First-principles data

Q: What does r²SCAN give for FeCo6 (#139)?
A: The D_calc is 8.76 g/cc, the energy above the lowest-energy combination of other phases is 3 meV/atom, the cohesion energy is 4.78 eV atom⁻¹ and the DOS(EF) is 0.80 per eV per atom.

Task: estimate the HSE result for InS2 (#12).
Answer: calculated electronic band gap 1.63 eV